cubic Si (silicon) (space group Fd-3m, cubic), Ga_Si at the 30° Shockley partial, Burgers vector 1/6⟨112⟩, line along ⟨110⟩, glide plane (111), core structure: glide set, with its core atoms paired along the line, one defect per 15.4 Å of line by HSE06 on r2SCAN geometries (remark: not checked against measurements) -> most stable charge state at the dislocation core with the Fermi level at mid-gap -1 e, lowest-formation-energy charge state in the bulk crystal, EF at midgap -1 e, 0/-1 charge-state transition energy at the dislocation core, referenced to the bulk valence band edge 0.22 eV
amorphous InGaZnO₄ cooled from the melt at 3 K/ps, O atom (bonded to 1 In and 3 Zn at 1.92 to 2.12 Å), pristine structure from quench run 4 by r2SCAN with semicore states (remark: such values missed their lab check; a learned potential made the glass) -> ¹⁷O quadrupole coupling C_Q (eQV_zz/h) 3.20 MHz
hydroxylated (-111) face of monoclinic-phase HfO₂ bearing 2.3 terminal and 2.3 bridging OH groups per square nanometer, C atom (in CHO2; bonded to H and 2 O) of reacted HCOOH (split into CHO2 (on Hf) and H (on O)), 0.76 nm⁻² coverage by HSE06 ΔSCF on r2SCAN+rVV10 geometries (remark: not checked against measurements; other products may be lower; less sure, as electrons probably drifted into a level that the hole pulls down) -> C 1s XPS peak shift on the binding-energy scale (zero at C bonded to H and 2 O in gas-phase HCOOH) -1.66 eV
bare Ru(0001), reaction Ru(chd)(CO)3 → C9H7O3Ru* + H* (by C-H scission; Ru(chd)(CO)3 = tricarbonyl(1,3-cyclohexadiene)ruthenium), 1.01 nm² cell by optB88-vdW//r2SCAN+rVV10 (remark: not checked against measurements) -> ΔEr for forming the adsorbed products from the non-interacting reactants -2.72 eV
Pca2_1 ZrO₂ (110) slab in vacuum (3 cation layers), polar axis ∥ c, adsorbate-free by r2SCAN+rVV10 (remark: this method missed its lab check; the film left that phase as it relaxed, and what it became depends on the search) -> relative change in interlayer spacing from the bulk value for cation layers 1 and 2 (layer 1 at the surface, mean of the two faces) -7.2 %
alpha-Al2O3 (space group R-3c), N on O's site, neutral, 1 unpaired electron, 1e20 defects/cm³, averaged over directions by HSE06 (partly with r2SCAN force constants) + T-matrix and Boltzmann transport (remark: the same calculation in r2SCAN missed its lab check; leaves out scattering by the defect's spin or reorientation) -> κL (300 K, boundary MFP 20 nm) 12.5 W/m·K, κL (300 K, boundary MFP 100 nm) 21.0 W/m·K, κL (300 K, boundary MFP 1000 nm) 30.9 W/m·K
3C-SiC (space group F-43m), P on C's site, charge +1 by r2SCAN meta-GGA -> isotropic on-site force constant of P 26.5 eV/Å²
a shorted capacitor of polar (Pca21) Hf0.5Zr0.5O2 (001) between W(110) electrodes, 8 cation planes thick, ordered alloy, bcc W strained to fit the film, abrupt single-domain model, polarization counted from cubic fluorite, with 1/2 O removed for each outermost cation at its top interface, at the top electrode by TASK on r2SCAN+rVV10 geometries (remark: the same calculation in r2SCAN+rVV10 missed its lab check; includes any change in the interface's bonding) -> ΔΦB for electrons (P away from electrode − P toward electrode) 0.62 eV